{"formula": "Ag2 Cu3 F8", "sg": "C2/m, monoclinic", "case": "(110) facet, 10.2 Å thick film", "xc": "r²SCAN+rVV10", "E_vac − E_VBM [eV]": 6.72}
{"formula": "C1 Hf2 N4", "sg": "P3̄m1, trigonal", "case": "(101̄1) facet, 8.5 Å thick film", "xc": "r2SCAN", "EA [eV]": 2.60}
{"formula": "SrMgAg", "sg": "P4/nmm", "case": "(100) surface, 9.1 Å film", "xc": "PBEsol", "density of electronic states g(E) within roughly 0.2 eV on either side of the Fermi level [states/eV per atom]": 0.575}
{"formula": "Ba2 Cu2 S5 Th1", "sg": "C2/m, monoclinic", "case": "neutral sulfur vacancy defect (VS) (site 3 of 3), vs. pure elements, 30 atoms/cell", "xc": "r²SCAN+D3(BJ)", "formation energy [eV]": 4.70}
{"formula": "MgPd4As2", "sg": "P1", "case": "neutral As-on-Mg antisite (12-fold site), 28-atom cell", "xc": "r2SCAN", "average outward displacement of the defect's nearest neighbors [angstrom]": 0.002, "largest host-atom relaxation distance [angstrom]": 0.287}
{"formula": "Ti5Al2C3", "sg": "R-3m", "case": "V substituting for Al, 1 in 8", "xc": "MACE-MPA-0 (machine-learned potential)", "ΔE_sub [eV]": 1.91}
{"formula": "HfZr2", "sg": "P6/mmm", "case": "(10-10) surface, 17.1 Å film", "xc": "HISS", "work function [eV]": 3.17}
{"formula": "Al5 Fe3", "sg": "P4/mmm, tetragonal", "case": "(110) facet, 10.4 Å thick film", "xc": "LDA", "density of electronic states g(E) within roughly 0.2 eV on either side of the Fermi level [states/eV per atom]": 0.698, "spin polarization near the Fermi level [%]": -54.84, "maximum local spin moment [Bohr magnetons]": 1.571}